Computed values

Q: What does rev-vdW-DF2 give for orthorhombic Ta₃Mn₃Ir₃Al₂Tl (No. 44) (remark: doubtful: it includes the strain energy of another functional's geometry)?
A: The energy of mixing from TaMnIrAl and TaMnIrTl in the F-43m structure is 6.500 meV/atom.

Task: estimate the r²SCAN+rVV10 result for orthorhombic Ta₃Mn₃Ir₃AlTl₂ (No. 44).
Answer: energy of mixing from TaMnIrAl and TaMnIrTl in the F-43m structure -0.802 meV/atom